Simulation summary

| formula | system | method | remark | result |
|---|---|---|---|---|
| amorphous In-Zn mixed oxide with a molar In-to-Zn ratio of 1:2 | hydroxyl's O at interstitial H (charge -1; with two electrons trapped on metals) | r2SCAN meta-GGA | such values missed their lab check; a learned potential made the glass; most sites may ionize in a larger cell; most sites include a lasting rearrangement of the glass; most sites are probably less stable than at charge +1 | size of the quadrupole coupling C_Q of ¹⁷O (mean over the 8 sites where it's bonded to 1 In and 2 Zn) 5.51 MHz; size of the quadrupole coupling C_Q of ¹⁷O (mean over the 3 sites where it's bonded to 2 Zn) 5.51 MHz; size of the quadrupole coupling C_Q of ¹⁷O (mean over the 7 sites where it's bonded to 3 Zn) 5.82 MHz |
| In2O3 in the amorphous state | hydroxyl's O at an O vacancy holding two H (charge +2) | LAK on r2SCAN geometries | such values missed their lab check; a learned potential made the glass | size of the quadrupole coupling C_Q of ¹⁷O (mean over 7 sites) 5.62 MHz; size of the quadrupole coupling C_Q of ¹⁷O (lowest of 7 sites) 4.56 MHz; size of the quadrupole coupling C_Q of ¹⁷O (highest of 7 sites) 6.23 MHz; scatter (1σ) of the size of the quadrupole coupling C_Q of ¹⁷O (over 7 sites) 0.54 MHz |